DFT-r2SCAN predicts that a (010) thin film of NiV2Se4 (t ≈ 8 Å, outermost Se atoms replaced with S) (remark: doubtful) has a magnetization M of 0.4 μB/atom. PET-OMat-S+D3(BJ) (machine-learned potential) gives Sr3Mg2Cu2As4 (P-3m1) a bulk elastic modulus of 57 GPa.